Relaxed structures from a DFT study of interstitial H near the interface of pseudomorphic Al0.5Ga0.5N on GaN(0001)

They can include metastable forms and reference structures, such as a clean host or a free molecule. Learned potentials proposed many of the starting structures, and made any amorphous part.

A periodic cell (Al40Ga120HN160, charge +1), relaxed in r2SCAN:
321
Lattice="12.7344 0 0 0 11.0283 0 0 0 25.6158" pbc="T T T"
N 3.179 1.832 0.681
N 6.364 1.835 0.725
N 9.543 1.832 0.679
N 12.732 1.834 0.725
N 1.588 4.585 0.677
N 4.774 4.592 0.726
N 7.953 4.591 0.679
N 11.139 4.584 0.719
N 6.359 7.348 0.68
N 12.726 7.346 0.686
N 3.183 7.35 0.725
N 9.54 7.353 0.719
N 1.591 10.108 0.725
N 4.768 10.104 0.681
N 7.954 10.107 0.725
N 11.132 10.108 0.676
Ga 1.594 0.92 1.34
Ga 4.768 0.911 1.331
Ga 7.958 0.918 1.341
Ga 11.132 0.915 1.327
Ga 0.003 3.672 1.337
Ga 3.178 3.667 1.329
Ga 6.368 3.674 1.342
Ga 9.538 3.666 1.325
Ga 1.591 6.419 1.31
Ga 4.778 6.431 1.341
Ga 7.944 6.426 1.326
Ga 11.126 6.423 1.308
Ga 3.185 9.189 1.343
Ga 6.356 9.184 1.33
Ga 9.548 9.193 1.337
Ga 12.723 9.195 1.31
N 1.589 0.915 3.303
N 4.77 0.912 3.294
N 7.956 0.917 3.301
N 11.136 0.915 3.293
N 0 3.672 3.299
N 3.18 3.669 3.294
N 6.366 3.673 3.301
N 9.543 3.67 3.292
N 1.583 6.421 3.286
N 4.771 6.429 3.303
N 7.948 6.429 3.292
N 11.107 6.412 3.278
N 3.175 9.184 3.308
N 6.358 9.186 3.294
N 9.546 9.19 3.299
N 12.72 9.186 3.285
Ga 12.691 7.325 3.773
Ga 3.185 1.832 3.928
Ga 6.362 1.834 3.926
Ga 9.544 1.835 3.926
Ga 12.729 1.832 3.925
Ga 1.592 4.583 3.924
Ga 4.774 4.588 3.927
Ga 7.955 4.592 3.926
Ga 11.136 4.576 3.912
Ga 3.183 7.342 3.921
Ga 6.362 7.352 3.927
Ga 9.531 7.355 3.911
Ga 1.584 10.11 3.92
Ga 4.771 10.105 3.931
Ga 7.949 10.109 3.925
Ga 11.132 10.111 3.923
H 0.958 7.906 5.507
N 0.118 7.417 5.847
N 3.189 1.824 5.887
N 6.366 1.838 5.887
N 12.732 1.833 5.888
N 9.547 1.852 5.886
N 1.603 4.56 5.888
N 4.779 4.593 5.888
N 7.966 4.602 5.886
N 11.165 4.61 5.878
N 3.173 7.34 5.895
N 6.376 7.355 5.887
N 9.575 7.364 5.878
N 1.575 10.098 5.894
N 4.768 10.101 5.891
N 7.953 10.112 5.886
N 11.117 10.131 5.888
Ga 1.597 0.923 6.527
Ga 4.781 0.911 6.527
Ga 7.956 0.924 6.525
Ga 11.129 0.944 6.529
Ga 3.207 3.65 6.529
Ga 0.007 3.66 6.532
Ga 6.373 3.675 6.524
Ga 9.549 3.682 6.523
Ga 4.792 6.43 6.525
Ga 7.96 6.435 6.523
Ga 11.09 6.403 6.538
Ga 3.185 9.188 6.54
Ga 6.365 9.192 6.527
Ga 9.535 9.204 6.531
Ga 1.682 6.323 6.604
Ga 12.682 9.318 6.605
N 1.594 0.918 8.483
N 4.78 0.917 8.48
N 7.963 0.923 8.481
N 11.143 0.923 8.482
N 0.007 3.675 8.484
N 3.19 3.673 8.482
N 6.374 3.678 8.48
N 9.561 3.686 8.475
N 1.603 6.421 8.513
N 4.782 6.433 8.481
N 7.972 6.438 8.475
N 11.166 6.446 8.46
N 3.183 9.188 8.491
N 6.37 9.191 8.48
N 9.552 9.195 8.483
N 12.729 9.203 8.513
Ga 0.001 1.834 9.128
Ga 3.192 1.835 9.124
Ga 6.369 1.839 9.122
Ga 9.552 1.846 9.121
Ga 1.602 4.574 9.145
Ga 4.782 4.593 9.124
Ga 7.965 4.599 9.118
Ga 11.152 4.593 9.123
Ga 0.015 7.358 9.132
Ga 3.202 7.354 9.14
Ga 6.377 7.355 9.12
Ga 9.554 7.361 9.123
Ga 1.603 10.118 9.141
Ga 4.782 10.111 9.124
Ga 7.955 10.114 9.124
Ga 11.128 10.124 9.145
N 0 1.837 11.079
N 3.189 1.838 11.073
N 6.367 1.837 11.076
N 9.556 1.843 11.071
N 1.598 4.593 11.084
N 4.777 4.594 11.077
N 7.965 4.598 11.068
N 11.145 4.599 11.072
N 0.007 7.355 11.073
N 3.187 7.351 11.085
N 6.375 7.353 11.07
N 9.557 7.351 11.072
N 1.593 10.109 11.086
N 4.78 10.11 11.073
N 7.959 10.109 11.077
N 11.144 10.114 11.084
Ga 1.596 0.923 11.717
Ga 4.778 0.918 11.722
Ga 7.963 0.922 11.71
Ga 11.141 0.923 11.728
Ga 0.003 3.676 11.716
Ga 3.19 3.672 11.727
Ga 6.373 3.677 11.709
Ga 9.551 3.678 11.72
Ga 1.596 6.431 11.727
Ga 4.784 6.432 11.714
Ga 7.962 6.432 11.719
Ga 11.148 6.436 11.715
Ga 0 9.192 11.728
Ga 3.19 9.192 11.718
Ga 6.368 9.189 11.722
Ga 9.551 9.191 11.715
N 1.625 0.938 13.663
N 4.747 0.901 13.684
N 7.993 0.938 13.659
N 11.113 0.902 13.686
N 0.032 3.694 13.662
N 3.156 3.657 13.686
N 6.402 3.695 13.658
N 9.523 3.659 13.681
N 1.563 6.415 13.686
N 7.931 6.416 13.681
N 4.81 6.451 13.661
N 11.177 6.452 13.66
N 3.217 9.209 13.664
N 6.338 9.172 13.683
N 9.583 9.208 13.661
N 12.705 9.172 13.686
Ga 0.003 1.839 14.285
Al 3.187 1.837 14.272
Ga 6.371 1.839 14.281
Al 9.552 1.839 14.27
Al 1.594 4.594 14.271
Ga 4.78 4.595 14.283
Al 7.962 4.596 14.268
Ga 11.145 4.596 14.284
Al 0.003 7.352 14.272
Ga 3.188 7.352 14.284
Al 6.37 7.352 14.269
Ga 9.554 7.353 14.284
Ga 1.595 10.11 14.284
Al 4.778 10.109 14.271
Ga 7.961 10.111 14.282
Al 11.144 10.109 14.271
N 3.152 1.818 16.163
N 9.518 1.819 16.162
N 0.03 1.855 16.239
N 6.398 1.855 16.236
N 1.56 4.575 16.163
N 4.806 4.611 16.237
N 7.927 4.575 16.16
N 11.173 4.612 16.238
N 6.336 7.332 16.161
N 12.702 7.332 16.163
N 3.214 7.368 16.238
N 9.581 7.368 16.238
N 1.622 10.125 16.238
N 4.744 10.089 16.162
N 7.989 10.126 16.237
N 11.11 10.089 16.162
Al 1.597 0.921 16.805
Ga 4.769 0.913 16.809
Al 7.964 0.921 16.803
Ga 11.134 0.914 16.809
Al 0.005 3.678 16.805
Ga 3.177 3.67 16.809
Al 6.373 3.678 16.803
Ga 9.543 3.671 16.809
Ga 1.585 6.427 16.81
Al 4.781 6.435 16.804
Ga 7.952 6.427 16.809
Al 11.148 6.435 16.805
Al 3.189 9.192 16.805
Ga 6.36 9.184 16.809
Al 9.556 9.192 16.804
Ga 12.727 9.185 16.81
N 1.626 0.937 18.697
N 7.993 0.938 18.696
N 0.034 3.695 18.698
N 6.402 3.695 18.696
N 4.81 6.452 18.697
N 11.177 6.452 18.698
N 3.218 9.209 18.697
N 9.585 9.209 18.697
N 4.743 0.899 18.766
N 11.11 0.899 18.767
N 3.151 3.656 18.767
N 9.518 3.656 18.766
N 1.559 6.413 18.767
N 7.926 6.413 18.766
N 6.334 9.17 18.766
N 12.702 9.17 18.767
Ga 0.007 1.84 19.335
Al 3.179 1.833 19.335
Ga 6.374 1.841 19.335
Al 9.545 1.833 19.334
Al 1.587 4.591 19.335
Ga 4.783 4.598 19.335
Al 7.953 4.591 19.334
Ga 11.149 4.598 19.336
Al 6.362 7.348 19.334
Al 12.729 7.348 19.336
Ga 3.191 7.355 19.336
Ga 9.557 7.355 19.336
Ga 1.599 10.112 19.336
Al 4.77 10.105 19.335
Ga 7.965 10.112 19.335
Al 11.137 10.105 19.335
N 3.147 1.815 21.227
N 9.513 1.815 21.226
N 1.555 4.572 21.228
N 7.921 4.572 21.227
N 6.329 7.329 21.227
N 12.697 7.329 21.229
N 4.738 10.086 21.227
N 11.105 10.086 21.228
N 0.029 1.853 21.297
N 6.396 1.854 21.297
N 4.805 4.611 21.297
N 11.172 4.611 21.298
N 3.213 7.368 21.298
N 9.58 7.368 21.298
N 1.621 10.125 21.298
N 7.987 10.125 21.297
Al 1.594 0.919 21.863
Ga 4.765 0.911 21.863
Al 7.96 0.919 21.863
Ga 11.132 0.912 21.861
Al 0.003 3.675 21.862
Ga 3.174 3.668 21.862
Al 6.369 3.676 21.864
Ga 9.539 3.668 21.86
Ga 1.581 6.426 21.863
Al 4.778 6.433 21.863
Ga 7.947 6.425 21.861
Al 11.144 6.433 21.864
Al 3.186 9.19 21.863
Ga 6.356 9.183 21.862
Al 9.552 9.191 21.862
Ga 12.723 9.183 21.863
N 1.625 0.937 23.761
N 4.738 0.895 23.824
N 7.991 0.937 23.76
N 11.105 0.897 23.823
N 0.034 3.692 23.759
N 3.147 3.652 23.823
N 6.399 3.693 23.761
N 9.512 3.652 23.822
N 1.554 6.41 23.827
N 7.919 6.41 23.822
N 4.808 6.45 23.761
N 11.174 6.45 23.763
N 3.217 9.208 23.761
N 6.329 9.167 23.824
N 9.582 9.209 23.759
N 12.697 9.167 23.826
Ga 0.002 1.836 24.383
Al 3.179 1.833 24.394
Ga 6.368 1.838 24.385
Al 9.543 1.833 24.392
Al 1.587 4.587 24.39
Ga 4.778 4.594 24.385
Al 7.952 4.59 24.392
Ga 11.143 4.59 24.377
Al 6.36 7.348 24.393
Al 12.728 7.347 24.392
Ga 3.187 7.353 24.382
Ga 9.547 7.354 24.377
Ga 1.596 10.11 24.382
Al 4.769 10.105 24.394
Ga 7.958 10.11 24.384
Al 11.134 10.106 24.389

A periodic cell (Al40Ga120HN160, charge +1), relaxed in r2SCAN:
321
Lattice="12.7344 0 0 0 11.0283 0 0 0 25.6158" pbc="T T T"
N 3.174 1.835 0.679
N 6.362 1.837 0.726
N 9.54 1.836 0.679
N 12.726 1.837 0.724
N 1.581 4.585 0.673
N 4.771 4.59 0.722
N 7.95 4.593 0.68
N 11.136 4.596 0.724
N 3.174 7.351 0.732
N 6.359 7.352 0.679
N 9.542 7.354 0.725
N 12.716 7.354 0.673
N 1.581 10.113 0.721
N 4.768 10.109 0.679
N 7.951 10.109 0.727
N 11.13 10.108 0.679
Ga 1.587 0.924 1.339
Ga 4.763 0.917 1.328
Ga 7.957 0.92 1.343
Ga 11.127 0.915 1.329
Ga 3.172 3.669 1.324
Ga 6.368 3.676 1.341
Ga 9.537 3.671 1.329
Ga 12.727 3.675 1.338
Ga 1.561 6.42 1.293
Ga 4.781 6.428 1.322
Ga 7.947 6.428 1.328
Ga 11.134 6.435 1.338
Ga 3.178 9.204 1.321
Ga 6.354 9.187 1.331
Ga 9.546 9.193 1.342
Ga 12.717 9.19 1.324
N 1.585 0.92 3.3
N 4.764 0.916 3.295
N 7.953 0.917 3.301
N 11.132 0.918 3.293
N 3.176 3.673 3.292
N 6.363 3.675 3.301
N 9.542 3.674 3.293
N 12.726 3.674 3.299
N 1.546 6.412 3.269
N 4.765 6.427 3.293
N 7.946 6.43 3.295
N 11.13 6.434 3.299
N 3.169 9.19 3.293
N 6.351 9.185 3.3
N 9.541 9.191 3.301
N 12.722 9.191 3.291
Ga 3.131 7.326 3.761
Ga 3.176 1.836 3.928
Ga 6.362 1.834 3.924
Ga 9.544 1.838 3.93
Ga 12.722 1.836 3.922
Ga 1.583 4.58 3.915
Ga 4.77 4.585 3.921
Ga 7.955 4.592 3.93
Ga 11.132 4.594 3.923
Ga 6.364 7.347 3.924
Ga 9.539 7.354 3.923
Ga 12.711 7.359 3.914
Ga 1.575 10.113 3.92
Ga 4.766 10.114 3.924
Ga 7.949 10.108 3.928
Ga 11.13 10.113 3.928
H 4.128 7.904 5.486
N 3.295 7.419 5.849
N 3.179 1.837 5.889
N 6.368 1.828 5.885
N 9.546 1.841 5.888
N 12.727 1.855 5.884
N 1.611 4.613 5.879
N 4.782 4.565 5.887
N 7.959 4.597 5.89
N 11.145 4.605 5.884
N 6.354 7.344 5.896
N 0.02 7.367 5.878
N 9.555 7.358 5.885
N 1.563 10.133 5.886
N 4.756 10.101 5.896
N 7.947 10.104 5.889
N 11.134 10.116 5.888
Ga 1.573 0.946 6.529
Ga 4.778 0.927 6.527
Ga 7.96 0.914 6.526
Ga 11.136 0.927 6.525
Ga 3.188 3.664 6.532
Ga 6.385 3.653 6.528
Ga 9.553 3.678 6.524
Ga 12.728 3.685 6.523
Ga 1.537 6.407 6.534
Ga 7.972 6.434 6.525
Ga 11.139 6.438 6.522
Ga 6.365 9.192 6.54
Ga 9.544 9.195 6.526
Ga 12.716 9.207 6.531
Ga 4.86 6.329 6.605
Ga 3.129 9.319 6.605
N 1.588 0.926 8.484
N 4.774 0.922 8.48
N 7.959 0.92 8.482
N 11.143 0.926 8.479
N 0.006 3.689 8.476
N 3.187 3.679 8.482
N 6.37 3.676 8.484
N 9.554 3.682 8.478
N 1.613 6.45 8.456
N 4.783 6.425 8.515
N 7.963 6.437 8.479
N 11.151 6.441 8.476
N 3.175 9.206 8.516
N 6.363 9.192 8.488
N 9.549 9.194 8.481
N 12.733 9.198 8.481
Ga 3.183 1.839 9.125
Ga 6.37 1.837 9.126
Ga 9.551 1.844 9.119
Ga 12.73 1.848 9.123
Ga 1.6 4.598 9.12
Ga 4.779 4.576 9.147
Ga 7.964 4.598 9.121
Ga 11.143 4.601 9.12
Ga 0.002 7.365 9.119
Ga 3.192 7.36 9.134
Ga 6.384 7.359 9.137
Ga 9.554 7.357 9.122
Ga 1.571 10.126 9.147
Ga 4.786 10.122 9.138
Ga 7.96 10.113 9.126
Ga 11.137 10.118 9.121
N 3.184 1.843 11.073
N 6.364 1.839 11.078
N 9.552 1.843 11.07
N 12.731 1.844 11.076
N 1.596 4.605 11.066
N 4.774 4.593 11.089
N 7.961 4.6 11.071
N 11.141 4.599 11.073
N 0.007 7.357 11.065
N 3.183 7.355 11.078
N 6.371 7.357 11.08
N 9.55 7.354 11.075
N 1.585 10.114 11.089
N 4.777 10.115 11.081
N 7.955 10.111 11.078
N 11.144 10.115 11.071
Ga 1.59 0.929 11.716
Ga 4.773 0.924 11.727
Ga 7.961 0.923 11.711
Ga 11.139 0.923 11.72
Ga 0 3.684 11.709
Ga 3.179 3.677 11.726
Ga 6.373 3.677 11.716
Ga 9.55 3.678 11.719
Ga 1.59 6.437 11.725
Ga 4.779 6.436 11.716
Ga 7.961 6.434 11.724
Ga 11.145 6.438 11.708
Ga 3.183 9.197 11.717
Ga 6.367 9.194 11.728
Ga 9.551 9.194 11.71
Ga 12.727 9.193 11.725
N 1.621 0.942 13.663
N 4.742 0.905 13.686
N 7.989 0.94 13.659
N 11.11 0.904 13.682
N 0.031 3.699 13.657
N 3.149 3.661 13.685
N 6.398 3.697 13.663
N 9.519 3.662 13.681
N 1.56 6.419 13.683
N 7.928 6.418 13.684
N 4.805 6.455 13.662
N 11.174 6.455 13.656
N 3.213 9.212 13.662
N 6.334 9.175 13.687
N 9.581 9.212 13.659
N 12.7 9.174 13.684
Al 3.181 1.841 14.272
Ga 6.368 1.841 14.284
Al 9.549 1.841 14.268
Ga 12.733 1.843 14.282
Al 1.59 4.599 14.271
Ga 4.776 4.598 14.283
Al 7.959 4.598 14.27
Ga 11.142 4.6 14.28
Ga 3.184 7.356 14.284
Al 6.367 7.355 14.271
Ga 9.552 7.356 14.281
Al 12.732 7.355 14.27
Ga 1.59 10.114 14.283
Al 4.774 10.113 14.271
Ga 7.96 10.114 14.282
Al 11.14 10.113 14.269
N 3.147 1.822 16.163
N 9.515 1.821 16.16
N 0.026 1.858 16.236
N 6.394 1.857 16.238
N 1.556 4.579 16.162
N 4.802 4.615 16.237
N 7.923 4.578 16.162
N 11.169 4.615 16.235
N 6.331 7.335 16.163
N 12.698 7.335 16.162
N 3.21 7.372 16.238
N 9.578 7.372 16.236
N 1.618 10.129 16.237
N 4.739 10.092 16.163
N 7.986 10.129 16.237
N 11.107 10.093 16.161
Al 1.592 0.924 16.804
Ga 4.764 0.917 16.809
Al 7.961 0.924 16.804
Ga 11.131 0.917 16.808
Al 0.001 3.682 16.804
Ga 3.172 3.674 16.809
Al 6.369 3.681 16.804
Ga 9.54 3.674 16.808
Ga 1.58 6.431 16.81
Al 4.777 6.438 16.805
Ga 7.948 6.431 16.808
Al 11.144 6.438 16.804
Al 3.185 9.195 16.805
Ga 6.356 9.188 16.809
Al 9.552 9.195 16.803
Ga 12.723 9.188 16.808
N 1.622 0.941 18.696
N 7.99 0.941 18.696
N 0.03 3.698 18.696
N 6.397 3.698 18.696
N 4.806 6.455 18.697
N 11.173 6.455 18.696
N 3.214 9.212 18.697
N 9.581 9.212 18.696
N 4.739 0.902 18.767
N 11.106 0.902 18.765
N 3.147 3.659 18.767
N 9.514 3.659 18.765
N 1.555 6.416 18.767
N 7.922 6.416 18.766
N 6.33 9.173 18.767
N 12.697 9.173 18.766
Ga 0.002 1.844 19.334
Al 3.174 1.837 19.334
Ga 6.37 1.844 19.335
Al 9.541 1.837 19.334
Al 1.582 4.594 19.335
Ga 4.779 4.601 19.335
Al 7.95 4.594 19.334
Ga 11.145 4.601 19.334
Ga 3.187 7.358 19.336
Al 6.358 7.351 19.335
Ga 9.553 7.358 19.334
Al 12.725 7.351 19.334
Ga 1.595 10.115 19.335
Al 4.766 10.108 19.335
Ga 7.962 10.115 19.335
Al 11.133 10.108 19.334
N 3.142 1.818 21.226
N 9.509 1.818 21.227
N 1.55 4.575 21.228
N 7.918 4.575 21.226
N 6.326 7.332 21.228
N 12.693 7.332 21.227
N 4.734 10.089 21.228
N 11.1 10.09 21.226
N 0.025 1.857 21.296
N 6.393 1.857 21.297
N 4.801 4.614 21.298
N 11.167 4.614 21.296
N 3.209 7.371 21.299
N 9.575 7.371 21.296
N 1.617 10.128 21.297
N 7.984 10.128 21.297
Al 1.59 0.923 21.862
Ga 4.761 0.915 21.861
Al 7.957 0.922 21.864
Ga 11.127 0.915 21.861
Ga 3.169 3.671 21.86
Al 6.366 3.679 21.863
Ga 9.536 3.671 21.862
Al 12.731 3.679 21.862
Ga 1.576 6.429 21.861
Al 4.774 6.436 21.864
Ga 7.944 6.428 21.861
Al 11.139 6.436 21.862
Al 3.182 9.194 21.864
Ga 6.353 9.186 21.861
Al 9.548 9.194 21.863
Ga 12.718 9.187 21.86
N 1.62 0.941 23.759
N 4.735 0.899 23.823
N 7.988 0.939 23.761
N 11.1 0.899 23.823
N 0.027 3.696 23.758
N 3.143 3.655 23.821
N 6.397 3.696 23.76
N 9.509 3.656 23.823
N 1.549 6.413 23.826
N 7.917 6.413 23.823
N 4.804 6.454 23.763
N 11.169 6.453 23.758
N 3.212 9.211 23.763
N 6.326 9.17 23.823
N 9.578 9.211 23.76
N 12.691 9.172 23.821
Al 3.174 1.835 24.391
Ga 6.366 1.84 24.384
Al 9.54 1.837 24.393
Ga 12.73 1.84 24.383
Al 1.581 4.589 24.386
Ga 4.774 4.594 24.38
Al 7.95 4.593 24.393
Ga 11.139 4.598 24.383
Ga 3.181 7.355 24.382
Al 6.359 7.351 24.391
Ga 9.547 7.355 24.383
Al 12.719 7.352 24.386
Ga 1.586 10.114 24.379
Al 4.768 10.109 24.391
Ga 7.956 10.112 24.385
Al 11.13 10.108 24.392

A periodic cell (Al40Ga120HN160, charge +1), relaxed in r2SCAN:
321
Lattice="12.7344 0 0 0 11.0283 0 0 0 25.6158" pbc="T T T"
N 3.181 1.834 0.677
N 6.376 1.838 0.722
N 9.549 1.838 0.679
N 12.728 1.838 0.722
N 1.583 4.563 0.657
N 4.782 4.566 0.701
N 7.958 4.596 0.678
N 11.143 4.598 0.724
N 6.393 7.363 0.657
N 9.552 7.357 0.722
N 12.704 7.363 0.657
N 1.569 10.13 0.701
N 4.797 10.128 0.657
N 7.963 10.112 0.723
N 11.137 10.11 0.678
N 3.184 7.353 0.817
Ga 1.503 6.383 1.243
Ga 1.587 0.937 1.346
Ga 4.779 0.931 1.334
Ga 7.969 0.921 1.347
Ga 11.132 0.915 1.335
Ga 3.178 3.665 1.329
Ga 6.385 3.668 1.346
Ga 9.545 3.672 1.335
Ga 12.725 3.668 1.347
Ga 4.863 6.389 1.258
Ga 7.968 6.429 1.335
Ga 11.132 6.435 1.347
Ga 6.371 9.193 1.33
Ga 9.555 9.195 1.347
Ga 12.719 9.193 1.33
Ga 3.188 9.29 1.258
N 1.549 6.409 3.237
N 4.811 6.414 3.247
Ga 3.179 7.35 3.2
N 3.184 9.233 3.247
N 1.593 0.919 3.302
N 4.772 0.917 3.295
N 7.96 0.92 3.303
N 11.14 0.918 3.295
N 0.002 3.678 3.303
N 3.181 3.678 3.291
N 6.366 3.679 3.303
N 9.548 3.676 3.295
N 7.954 6.434 3.296
N 11.144 6.436 3.303
N 0.001 9.188 3.291
N 6.361 9.188 3.292
N 9.552 9.191 3.303
Ga 3.184 1.837 3.938
Ga 6.369 1.837 3.934
Ga 9.551 1.839 3.938
Ga 12.73 1.837 3.935
Ga 1.593 4.586 3.939
Ga 4.772 4.586 3.936
Ga 7.96 4.596 3.938
Ga 11.139 4.595 3.935
Ga 6.373 7.36 3.939
Ga 9.549 7.354 3.935
Ga 12.727 7.36 3.939
Ga 1.581 10.112 3.936
Ga 4.784 10.112 3.939
Ga 7.96 10.111 3.935
Ga 11.14 10.112 3.938
H 3.198 7.361 5.135
N 3.183 1.843 5.893
N 6.367 1.838 5.89
N 9.55 1.837 5.893
N 12.733 1.838 5.89
N 1.592 4.6 5.892
N 4.775 4.6 5.891
N 7.959 4.596 5.893
N 11.142 4.596 5.891
N 0.004 7.351 5.892
N 6.363 7.351 5.893
N 9.55 7.354 5.89
N 1.596 10.108 5.891
N 4.771 10.109 5.893
N 7.955 10.107 5.891
N 11.146 10.107 5.893
N 3.185 7.354 6.144
Ga 1.588 0.927 6.533
Ga 4.778 0.927 6.534
Ga 7.96 0.918 6.532
Ga 11.141 0.918 6.532
Ga 3.183 3.678 6.539
Ga 6.372 3.671 6.533
Ga 9.55 3.675 6.532
Ga 12.728 3.671 6.533
Ga 7.966 6.433 6.533
Ga 11.135 6.433 6.532
Ga 0 9.191 6.538
Ga 6.367 9.191 6.538
Ga 9.55 9.191 6.532
Ga 1.538 6.403 6.592
Ga 4.83 6.401 6.597
Ga 3.183 9.255 6.597
N 1.59 0.919 8.488
N 4.775 0.92 8.486
N 7.958 0.919 8.486
N 11.142 0.919 8.484
N -0.001 3.676 8.487
N 3.183 3.678 8.49
N 6.365 3.676 8.487
N 9.55 3.677 8.484
N 1.582 6.428 8.523
N 4.784 6.427 8.528
N 7.958 6.435 8.485
N 11.142 6.435 8.487
N 0.002 9.19 8.489
N 3.182 9.203 8.528
N 6.364 9.19 8.489
N 9.55 9.19 8.486
Ga 3.184 1.838 9.127
Ga 6.368 1.838 9.128
Ga 9.551 1.839 9.123
Ga 12.73 1.838 9.128
Ga 1.59 4.586 9.143
Ga 4.776 4.584 9.147
Ga 7.96 4.596 9.125
Ga 11.14 4.595 9.127
Ga 3.182 7.352 9.147
Ga 6.378 7.357 9.144
Ga 9.549 7.352 9.128
Ga 12.726 7.356 9.143
Ga 1.582 10.116 9.147
Ga 4.784 10.117 9.145
Ga 7.959 10.11 9.128
Ga 11.141 10.111 9.125
N 3.185 1.839 11.079
N 6.364 1.837 11.083
N 9.552 1.84 11.075
N 12.731 1.837 11.083
N 1.593 4.593 11.089
N 4.772 4.59 11.095
N 7.96 4.597 11.077
N 11.14 4.595 11.082
N -0.001 7.355 11.089
N 3.18 7.351 11.095
N 6.371 7.356 11.089
N 9.548 7.351 11.082
N 1.585 10.11 11.095
N 4.78 10.113 11.09
N 7.956 10.108 11.082
N 11.143 10.111 11.077
Ga 1.591 0.923 11.72
Ga 4.774 0.921 11.73
Ga 7.96 0.92 11.713
Ga 11.139 0.918 11.724
Ga 3.181 3.672 11.734
Ga 6.371 3.676 11.719
Ga 9.548 3.675 11.723
Ga 12.732 3.676 11.718
Ga 1.587 6.431 11.732
Ga 4.778 6.433 11.721
Ga 7.959 6.431 11.729
Ga 11.141 6.433 11.718
Ga 3.184 9.194 11.721
Ga 6.368 9.191 11.733
Ga 9.551 9.191 11.714
Ga 12.728 9.191 11.733
N 1.623 0.939 13.669
N 4.744 0.903 13.692
N 7.99 0.938 13.664
N 11.111 0.901 13.687
N 0.03 3.695 13.667
N 3.152 3.658 13.694
N 6.399 3.695 13.668
N 9.519 3.659 13.687
N 1.56 6.415 13.693
N 7.928 6.415 13.691
N 4.807 6.452 13.67
N 11.173 6.452 13.667
N 3.215 9.21 13.67
N 6.336 9.173 13.694
N 9.582 9.209 13.665
N 12.702 9.173 13.693
Ga 0 1.839 14.285
Al 3.183 1.839 14.276
Ga 6.369 1.839 14.285
Al 9.55 1.839 14.269
Al 1.591 4.595 14.274
Ga 4.777 4.596 14.286
Al 7.96 4.595 14.272
Ga 11.142 4.596 14.284
Al -0.001 7.353 14.274
Ga 3.184 7.354 14.287
Al 6.367 7.353 14.274
Ga 9.552 7.354 14.285
Ga 1.592 10.111 14.286
Al 4.775 10.11 14.274
Ga 7.961 10.111 14.284
Al 11.141 10.11 14.272
N 3.15 1.819 16.169
N 9.517 1.819 16.163
N 0.029 1.856 16.242
N 6.396 1.856 16.242
N 1.558 4.577 16.168
N 4.804 4.613 16.243
N 7.926 4.577 16.166
N 11.172 4.613 16.241
N 6.333 7.334 16.168
N 12.701 7.334 16.168
N 3.213 7.37 16.244
N 9.58 7.37 16.241
N 1.621 10.127 16.243
N 4.742 10.09 16.168
N 7.988 10.127 16.241
N 11.109 10.091 16.166
Al 1.595 0.922 16.805
Ga 4.768 0.914 16.809
Al 7.963 0.922 16.803
Ga 11.133 0.915 16.807
Al 0.004 3.679 16.805
Ga 3.175 3.673 16.81
Al 6.371 3.679 16.805
Ga 9.542 3.671 16.807
Ga 1.583 6.429 16.811
Al 4.779 6.437 16.806
Ga 7.95 6.429 16.809
Al 11.146 6.436 16.805
Al 3.187 9.193 16.807
Ga 6.359 9.186 16.81
Al 9.555 9.194 16.803
Ga 12.726 9.186 16.81
N 1.626 0.939 18.699
N 7.994 0.94 18.697
N 0.035 3.697 18.699
N 6.401 3.697 18.699
N 4.809 6.455 18.702
N 11.178 6.454 18.699
N 3.218 9.21 18.702
N 9.585 9.211 18.697
N 4.743 0.9 18.769
N 11.109 0.901 18.766
N 3.151 3.659 18.771
N 9.518 3.658 18.766
N 1.56 6.416 18.772
N 7.926 6.415 18.769
N 6.334 9.172 18.771
N 12.702 9.172 18.771
Ga 0.005 1.843 19.331
Al 3.179 1.836 19.33
Ga 6.375 1.842 19.331
Al 9.546 1.836 19.332
Al 1.586 4.594 19.335
Ga 4.783 4.601 19.335
Al 7.955 4.593 19.331
Ga 11.148 4.599 19.331
Al 6.362 7.349 19.335
Al 12.73 7.35 19.335
Ga 3.191 7.357 19.337
Ga 9.557 7.358 19.331
Ga 1.599 10.114 19.335
Al 4.77 10.107 19.336
Ga 7.967 10.115 19.331
Al 11.137 10.108 19.331
N 3.147 1.818 21.223
N 9.515 1.818 21.226
N 1.555 4.578 21.232
N 7.925 4.574 21.224
N 6.33 7.33 21.232
N 12.7 7.33 21.231
N 4.737 10.088 21.232
N 11.105 10.091 21.224
N 0.029 1.856 21.294
N 6.399 1.856 21.294
N 4.807 4.616 21.302
N 11.171 4.613 21.294
N 3.214 7.371 21.307
N 9.582 7.372 21.294
N 1.624 10.127 21.302
N 7.991 10.129 21.294
Al 1.594 0.925 21.856
Ga 4.767 0.919 21.854
Al 7.964 0.922 21.86
Ga 11.132 0.915 21.858
Al -0.001 3.678 21.856
Ga 3.174 3.669 21.852
Al 6.375 3.678 21.856
Ga 9.542 3.67 21.859
Ga 1.583 6.429 21.864
Al 4.778 6.437 21.867
Ga 7.954 6.426 21.854
Al 11.143 6.434 21.856
Al 3.187 9.192 21.868
Ga 6.362 9.188 21.852
Al 9.554 9.194 21.86
Ga 12.721 9.188 21.852
N 1.625 0.946 23.753
N 4.742 0.905 23.816
N 7.996 0.94 23.758
N 11.106 0.9 23.821
N 0.029 3.695 23.753
N 3.148 3.651 23.813
N 6.409 3.695 23.753
N 9.516 3.656 23.822
N 1.559 6.415 23.843
N 7.929 6.411 23.815
N 4.808 6.456 23.779
N 11.173 6.452 23.752
N 3.219 9.208 23.779
N 6.338 9.174 23.814
N 9.586 9.211 23.758
N 12.693 9.174 23.813
Ga -0.001 1.842 24.381
Al 3.181 1.834 24.388
Ga 6.376 1.841 24.381
Al 9.548 1.838 24.393
Al 1.586 4.577 24.373
Ga 4.782 4.579 24.362
Al 7.959 4.594 24.391
Ga 11.144 4.598 24.383
Ga 3.187 7.355 24.394
Al 6.38 7.358 24.373
Ga 9.555 7.356 24.381
Al 12.715 7.358 24.373
Ga 1.579 10.123 24.362
Al 4.787 10.118 24.373
Ga 7.968 10.115 24.383
Al 11.134 10.111 24.391
